{"formula": "Ag1 S4 Ta2", "sg": "P-3m1", "xc": "r2SCAN+rVV10", "ε2 at 3 eV excluding the intraband (Drude) term": 9.2, "ε2 at 5 eV excluding the intraband (Drude) term": 8.5}
{"formula": "Ca1 La2 Pt1", "sg": "Cmcm", "xc": "DFT (r2SCAN)", "ε2 at 3 eV excluding the intraband (Drude) term": 5.5, "ε2 at 5 eV excluding the intraband (Drude) term": 6.5}
{"formula": "Ni4 P4 V1 Zr4", "sg": "I4/m", "xc": "DFT (r2SCAN)", "ε2 at 0.5 eV excluding the intraband (Drude) term": 53, "ε2 at 0.75 eV excluding the intraband (Drude) term": 42, "ε2 at 1 eV excluding the intraband (Drude) term": 27, "ε2 at 1.25 eV excluding the intraband (Drude) term": 27, "ε2 at 1.5 eV excluding the intraband (Drude) term": 22, "ε2 at 2 eV excluding the intraband (Drude) term": 14}
{"formula": "YCu2Al9", "sg": "I41/amd", "xc": "DFT (r2SCAN)", "ε2 at 0.5 eV excluding the intraband (Drude) term": 204, "ε2 at 0.75 eV excluding the intraband (Drude) term": 126, "ε2 at 1 eV excluding the intraband (Drude) term": 88, "ε2 at 1.25 eV excluding the intraband (Drude) term": 65, "ε2 at 1.5 eV excluding the intraband (Drude) term": 49, "ε2 at 2 eV excluding the intraband (Drude) term": 28}
{"formula": "Al1 Rh2 Y2", "sg": "Immm", "xc": "DFT (r2SCAN)", "ε2 at 0.5 eV excluding the intraband (Drude) term": 68, "ε2 at 0.75 eV excluding the intraband (Drude) term": 49, "ε2 at 1 eV excluding the intraband (Drude) term": 29, "ε2 at 1.25 eV excluding the intraband (Drude) term": 19, "ε2 at 1.5 eV excluding the intraband (Drude) term": 15, "ε2 at 2 eV excluding the intraband (Drude) term": 15}
{"formula": "MnNiCuIn", "sg": "F-43m", "xc": "DFT (r2SCAN)", "ε2 at 0.5 eV excluding the intraband (Drude) term": 26, "ε2 at 0.75 eV excluding the intraband (Drude) term": 16, "ε2 at 1 eV excluding the intraband (Drude) term": 6.9, "ε2 at 1.25 eV excluding the intraband (Drude) term": 19, "ε2 at 1.5 eV excluding the intraband (Drude) term": 10, "ε2 at 2 eV excluding the intraband (Drude) term": 9.1}
{"formula": "Ti5Ni6Zn", "sg": "Immm", "xc": "DFT (r2SCAN)", "ε2 at 3 eV excluding the intraband (Drude) term": 23, "ε2 at 5 eV excluding the intraband (Drude) term": 8.4}
{"formula": "Al5 Ir2", "sg": "P63/mmc", "xc": "DFT (r2SCAN)", "ε2 at 3 eV excluding the intraband (Drude) term": 13, "ε2 at 5 eV excluding the intraband (Drude) term": 12}